First-principles data

We ran r2SCAN+SOC on the (10-11) face of Mo3N2 [R-3c] (slab thickness = 8.3 Å) and found that its density of states within about 0.2 eV of the Fermi level is 0.640 states/eV per atom.

We ran r²SCAN on Ca substituting for Ba in Ba2Nb5O9 [P4/mmm] (1 in 4) and found that its density of states within about 0.4 eV of the Fermi level is 0.167 states/eV per atom.

When N substituting for O in KAlC2O6 [R-3] (16.7% N) is calculated with GGA-PBEsol, the net spin moment of the cell is 1 μB and the largest spin moment on one atom is 0.418 μB.

When the (10-10) face of SrAu6Ge [R-3m] (slab thickness = 9.9 Å) is calculated with HISS (remark: doubtful: it includes the strain energy of another functional's geometry), the surface energy is 0.54 J/m².

We ran r²SCAN on Al2AsN [Cm] and found that its density is 3.845 g/cm³, its mean distance to the nearest neighbour is 2.043 Å, its lattice constant a is 6.189 Å, its lattice constant b is 10.54 Å, its lattice constant c is 5.675 Å and its β of the conventional cell is 90.17 °.

We ran HSE on neutral interstitial Cl in NaMoCl6 [R-3] (32 atoms/cell) and found that its net spin moment of the cell is 3 μB and its largest spin moment on one atom is 0.882 μB.

We ran r²SCAN on Ta2MoZn2 [P4/mbm] and found that its calculated band gap is 0.00 eV.

We ran GGA-PBEsol on a thin film exposing the (010) face of W2Ga2Al7 (roughly 12 angstroms thick, using the ordered phase's crystallographic axes, outermost gallium atoms replaced by lead) and found that its density of states within about 0.2 eV of the Fermi level is 0.460 states/eV per atom.

We ran DFT-LDA on ThOPo [P4/nmm] and found that its electron effective mass is 0.40 electron masses.

When the (11-20) face of TiCo2P2 [P-3m1] (slab thickness = 7.2 Å) is calculated with PET-OMat-S (machine-learned potential), the surface energy is 1.82 J/m².

We ran r2SCAN+SOC on substitutional W on the Nb site in Ta2NbCN2 [P3m1] (1/4 substitution) and found that its substitution energy is 0.63 eV.

We ran rVV10 on In2S3 [Pbam] and found that its electron effective mass is 0.15 electron masses.

When Cd substituting for Li in Li2CuAsS4 [I-42m] (1 in 8) is calculated with r2SCAN+rVV10, the substitution energy is 1.85 eV.

We ran HSE on ordered TaW0.5Mo0.5 [P4/mmm] (remark: doubtful: it includes the strain energy of another functional's geometry) and found that its formation energy is -0.15 eV per atom.

When ordered ScOCl0.5Br0.5 [Pmm2] is calculated with rVV10, the bulk modulus is 40 GPa.

When BaAgBiS3 [P2_1/m] is calculated with GGA-PBEsol, the bulk modulus is 48 GPa.